{"compound": "InGa3O6", "space_group": "Cm", "system": "hydrogen interstitial", "method": "r²SCAN, against HSE06's band edges", "formation energy of H_i⁺ at the VBM relative to H2 gas [eV]": -2.36}